First-principles data

Zn7Se6Te [R3m]; WC; calculated minimum direct energy gap 0.473 eV
Cd4SeSPo2 [Aem2]; hybrid DFT (HSE06); ρ 6.281 g/cm³; average distance from each atom to its closest neighbor 2.664 Å; unit cell dimension a 9.057 Å; lattice constant b 9.030 Å; c 12.65 Å